Computed values

O5Sr2W [C2/c], biaxial ε_∥ = +2.4%, (001) plane / PBEsol / maximum phonon frequency at Γ (simulation cell) 924.0 1/cm / strain-induced change in total energy 6.076 meV per atom / average in-plane normal stress (+ tensile, − compressive) 2.829 GPa
MgMn2O3 [Immm] / r2SCAN (remark: not the ground state) / maximum phonon frequency at Γ (simulation cell) 580.9 1/cm / maximum local spin moment 4.393 μB
half-Heusler LuNiSb / r2SCAN / maximum phonon frequency at Γ (simulation cell) 189.5 1/cm
CsBiSeS [Cm] / r2SCAN / maximum phonon frequency at Γ (simulation cell) 217.4 1/cm / mixing enthalpy with respect to R3m CsBiSe2 and R3m CsBiS2 6.004 meV per atom
Cu2InAlSe4 [I-4] / r2SCAN / maximum phonon frequency at Γ (simulation cell) 343.2 1/cm
GaPSeTe3 [P1] / r2SCAN / maximum phonon frequency at Γ (simulation cell) 404.3 1/cm
Al2Ni [Fm-3m] / BLYP / maximum phonon frequency at Γ (simulation cell) 307.4 1/cm
Na2Al2Se3S [P1] / HSE06 / maximum phonon frequency at Γ (simulation cell) 472.0 1/cm / mixing enthalpy with respect to C2/c NaAlSe2 and C2/c NaAlS2 1.953 meV per atom
MgGeAs2O8 [C2/m] / HSE06 / maximum phonon frequency at Γ (simulation cell) 984.1 1/cm
AlGa3Sb2SnTe [Cm] / PBEsol / maximum phonon frequency at Γ (simulation cell) 316.2 1/cm / mixing enthalpy with respect to I-42m Ga4SnSb2Te and I-42m Al4SnSb2Te 1.154 meV per atom
L10 IrMn, under uniaxial strain of +2.25% in the [001] direction, other dimensions fixed / HSE06 (remark: doubtful) / maximum phonon frequency at Γ (simulation cell) 237.3 1/cm / strain-induced change in total energy 4.292 meV per atom / uniaxial normal stress (compression negative) 4.798 GPa
O11SbScTi4 [Cm] / SevenNet-0+D3(BJ) (machine-learned potential) / maximum phonon frequency at Γ (simulation cell) 862.9 1/cm
rubidium niobate (RbNbO3) [R3m] / PBEsol / maximum phonon frequency at Γ (simulation cell) 836.6 1/cm
ordered Mg0.5Zn0.5O [I-42d] / LDA / maximum phonon frequency at Γ (simulation cell) 570.4 1/cm
BaO6RaSnZr [F-43m] / HSE06 / maximum phonon frequency at Γ (simulation cell) 768.8 1/cm / mixing enthalpy with respect to Fm-3m Ra2ZrSnO6 and Fm-3m Ba2ZrSnO6 1.509 meV per atom
Ca2O3V [Immm], uniaxial [010] strain of +1.6% / r2SCAN / maximum phonon frequency at Γ (simulation cell) 502.3 1/cm / maximum local spin moment 2.338 μB / strain-induced change in total energy 2.462 meV per atom / uniaxial normal stress (compression negative) 3.906 GPa
Ba3Bi4Cs4Sr [I-42m] / r2SCAN / maximum phonon frequency at Γ (simulation cell) 117.8 1/cm / mixing enthalpy with respect to P4/nmm CsSrBi and P4/nmm CsBaBi 2.913 meV per atom
ordered PbSe0.5S0.5 [C2/m] / HSE06 / maximum phonon frequency at Γ (simulation cell) 203.4 1/cm
MgNiO2 [Pmmm], uniaxial [001] strain of -1.5% / HSE06 / maximum phonon frequency at Γ (simulation cell) 592.2 1/cm / maximum local spin moment 1.685 μB / strain-induced change in total energy 2.091 meV per atom / uniaxial normal stress (compression negative) -5.025 GPa
ordered Al0.5Ga0.5N [P4/mmm] / r2SCAN / maximum phonon frequency at Γ (simulation cell) 675.3 1/cm / mixing enthalpy with respect to Fm-3m AlN and Fm-3m GaN 41.25 meV per atom
AuO2Rb [Cmcm] / r2SCAN / maximum phonon frequency at Γ (simulation cell) 605.0 1/cm
BrHSTi [R3m] / PET-OMat-S+D3(BJ) (machine-learned potential) / maximum phonon frequency at Γ (simulation cell) 1244 1/cm
Cl6RbScZn [P312] / r2SCAN / maximum phonon frequency at Γ (simulation cell) 322.4 1/cm
Mg3Hf2TiIr3Ga3 [Imm2] / r2SCAN / maximum phonon frequency at Γ (simulation cell) 359.6 1/cm / mixing enthalpy with respect to F-43m MgTiIrGa and F-43m MgHfIrGa -0.543 meV per atom